| formula | method | energy referenced to the starting point [eV] |
|---|---|---|
| Si: the Si(001) surface with 1 Si and 4 H added, structure b7fe5a | PBEsol | -1.22 |